Computed values

Hf3S2Se3Te [P3m1, trigonal], -0.8% biaxial strain in the (0001) plane by DFT-LDA => density of states within about 0.2 eV of the Fermi level 0.181 states/eV per atom, energy relative to the unstrained cell 1.183 meV/atom, mean in-plane stress, positive in tension -1.159 GPa
Ir [R-3m, rhombohedral] by optB86b-vdW => density of states within about 0.2 eV of the Fermi level 1.101 states/eV per atom, mean Fermi velocity 5.265 10⁵ m/s
Zr2HfN [Immm, orthorhombic] by r²SCAN => density of states within about 0.2 eV of the Fermi level 0.470 states/eV per atom, mean Fermi velocity 4.114 10⁵ m/s, Drude plasma energy (mean over directions) 3.735 eV, resistivity times mean free path, ρλ (mean over directions) 16.86 10⁻¹⁶ Ω m²
SrNiGe [P4/nmm, tetragonal] by GGA-PBEsol => density of states within about 0.2 eV of the Fermi level 0.791 states/eV per atom, shear modulus (Hill average) 22.46 GPa, Young's modulus (Hill average) 55.78 GPa, elastic constant C11 117.5 GPa, elastic constant C12 18.90 GPa, elastic constant C13 29.39 GPa
NiAuPb2 [P-3m1, trigonal], -3.6% biaxial strain in the (10-10) plane by DFT-LDA => density of states within about 0.2 eV of the Fermi level 0.506 states/eV per atom, mean Fermi velocity 7.511 10⁵ m/s, mean in-plane stress, positive in tension -4.862 GPa
CrFe2Pd2 [I4/mmm, tetragonal] by HISS (remark: doubtful: the cell isn't fully relaxed) => density of states within about 0.2 eV of the Fermi level 0.400 states/eV per atom, spin polarisation near the Fermi level -34.94 %, largest spin moment on one atom 4.140 μB
FeRhNi [I4mm] by LDA (VWN) => density of states within about 0.2 eV of the Fermi level 1.438 states/eV per atom, mean Fermi velocity 2.851 10⁵ m/s, spin polarisation near the Fermi level 14.27 %, largest spin moment on one atom 2.339 μB
Ti2S [P-3m1], on the lattice of Zr2S by GGA-PBEsol => density of states within about 0.2 eV of the Fermi level 0.824 states/eV per atom, Drude plasma energy (mean over directions) 1.667 eV, Drude plasma energy (along c) 1.919 eV, resistivity times mean free path, ρλ (mean over directions) 41.03 10⁻¹⁶ Ω m², resistivity times mean free path, ρλ (in the basal plane) 45.85 10⁻¹⁶ Ω m², resistivity times mean free path, ρλ (along c) 33.89 10⁻¹⁶ Ω m²